DFT results

orthorhombic SrCaAg (space group Pnma) by r²SCAN => formation energy -0.21 eV/atom
tetragonal Tl₃ZnBr₅ (space group I4/mcm) by r²SCAN+rVV10 => density 6.48 g/cm³, energy above competing phases -5 meV/atom, cohesive energy 2.79 eV/atom
half-Heusler LiMgN by HSE => volume 10.1 Å³/atom
monoclinic LuYO₃ (space group Cm), compare: mixture by GGA-PBEsol => volume in PBEsol 13.10 Å³ per atom, formation energy in PBEsol -3.606 eV per atom